Crystal, Symmetry, Case, Theory, Result
BaSrHfTiO6, F-43m, -, r²SCAN, energy of formation -3.60 eV/atom
VSnAs2Cl2, P2/m, at 2 GPa, rVV10, volume 21.9 Å³/atom
MgGe2SnS5, P3m1, -, LDA, volume 19.4 Å³/atom
CaFCl, P63/mmc, +0.75% uniaxial strain along [1-100], PBE, mean electron mass 0.56 m_e
Cu3Au-type PtNi3, -, 4 GPa, PBEsol, density of states within about 0.2 eV of the Fermi level 1.607 states/eV per atom; spin polarisation near the Fermi level -67.31 %; largest spin moment on one atom 0.705 μB
TaTi3Si4, "Pmmm, #47", "ε = +3% along [100], all other strain components zero", PBEsol, "density of states within about 0.2 eV of the Fermi level 0.610 states/eV per atom; energy relative to the unstrained cell 9.189 meV/atom; uniaxial stress, positive in tension 6.789 GPa"
YScAl2N4, C2/m, -, PET-OMAD-S (machine-learned potential), shear modulus (Hill average) 111.9 GPa; Young's modulus (Hill average) 281.1 GPa; Poisson's ratio (Hill average) 0.256; longitudinal speed of sound in a polycrystal 8.432 km/s; transverse speed of sound in a polycrystal 4.829 km/s; elastic Debye temperature 728.3 K
NbTi2W3N6, P3m1, at 2.5 GPa, MACE-MPA-0 (machine-learned potential), volume 10.0 Å³/atom